Calculated properties

| Compound | Symmetry | Theory | Remark | E_f [eV per atom] |
|---|---|---|---|---|
| orthorhombic AlGaN2Ti6 | Amm2, No. 38 | r2SCAN | - | -1.15 |
| trigonal CdCl6InK | P312, No. 149 | r2SCAN | - | -1.59 |
| trigonal Se8Sn3Ta | P-3m1, No. 164 | r²SCAN+rVV10 | doubtful: it includes the strain energy of another functional's geometry | -0.52 |
| tetragonal GeRh2SiSr | I4mm, No. 107 | MACE-MPA-0 (machine-learned potential) | - | -0.86 |